Calculations on the initial uptake of tricarbonyl(trimethylenemethane)ruthenium after the inhibitor 3-hexyne (100 Pa; a full layer wherever it stays) on clean Ru(0001) surface versus an a-TiO2 surface with 4.1 OH groups per nm² (P_prec = 10 Pa) with transition-state theory on r²SCAN+rVV10 (no better than guessing on published processes) (remark: this method missed its lab check on sticking probabilities; first steps on ideal surfaces, not a film's selectivity; one patch of a glass that a learned potential made; this approach missed its lab check on selectivity; uptake on Ru(0001) is rough; uptake on TiO2 is rough) yield a log10(R_Ru(0001)/R_TiO2) for uptake at 250 °C of -10.3.